Calculated properties

| crystal | case | theory | Wiberg bond order from Hf to the ligand's phenolic O | lowest Hf–hydroxide bond order (Wiberg) | maximum hafnium–hydroxide bond order (Wiberg) |
|---|---|---|---|---|---|
| [Hf(C<sub>6</sub>H<sub>5</sub>O<sub>3</sub>)(OH)<sub>5</sub>]²⁻ dissolved in water | octahedral, singlet, ligand bound by 1 phenolic O; ligand, in any protonation state: maltolate | ωB97M-V/SMD//B3LYP-D4 with no outer waters | 0.48 | 0.62 | 0.69 |